[one-shot HSE06 on r2SCAN+rVV10 orbitals and geometries] vacuum-separated ZrO₂ (010) slab containing 6 cation planes and constructed from the non-centrosymmetric orthorhombic structure (space group Pca2_1), polar axis c, 2×1 cell, bare, doped with 1 La for Zr and 1 interstitial H per 54 Å² cell, dopants in the second cation layer (remark: not checked against measurements): solution energy relative to hexagonal La₂O₃, H₂O and monoclinic ZrO₂ = -0.926 eV per La
[PBEsol on r2SCAN+rVV10 geometries] free-standing TiO₂(110) thin film (rutile, P42/mnm, 6 cation layers), 2×1 cell, bare, doped with 2 La for Ti and 1 O vacancy per 38 Å² cell, dopants in the middle layers (remark: not checked against measurements): solution energy (taking up hexagonal La2O3 and giving off rutile TiO2) = 0.443 eV per La, abs. change in face-to-face E_vac offset (doped vs. undoped) = 0.52 eV
[r2SCAN+rVV10] vacuum-separated Hf₀.₅Zr₀.₅O₂ (111) slab containing 6 cation layers and constructed from the monoclinic structure (space group P21/c), Hf and Zr in alternate planes, bare, doped with 2 La for Hf and 1 O vacancy per 49 Å² cell, dopants in the second cation layer (remark: not checked against measurements): energy of solution of lanthanum from hexagonal La₂O₃, forming monoclinic HfO₂ = 0.101 eV per La, Δ(E_vac,near − E_vac,far) on doping (faces near to and far from the dopants) = -0.73 eV
[PBEsol on r2SCAN+rVV10 geometries] vacuum-separated HfO₂ (-111) slab containing 6 cation layers and constructed from the monoclinic structure (space group P21/c), 2×1 cell, bare, doped with 2 La for Hf and 1 O vacancy per 87 Å² cell, dopants in the middle layers (remark: not checked against measurements): energy of solution of lanthanum from hexagonal La₂O₃, forming monoclinic HfO₂ = 1.098 eV per La, abs. change in face-to-face E_vac offset (doped vs. undoped) = 0.36 eV